Simulation summary

Q: What does LAK on r²SCAN geometries give for an O atom (bonded to 1 In, 1 Ga and 2 Zn; 3.06 Å from the defect) at an O vacancy (charge 0; the missing O was bonded to 1 Ga and 2 Zn; nearest metals Ga at 1.5 Å, Zn at 1.5 Å, Zn at 2.2 Å, Ga at 3.2 Å and Ga at 3.6 Å) in amorphous InGaZnO<sub>4</sub> (a-InGaZnO<sub>4</sub>) (remark: such values missed their lab check; a learned potential made the glass)?
A: The NQCC C_Q for ¹⁷O is -2.50 MHz.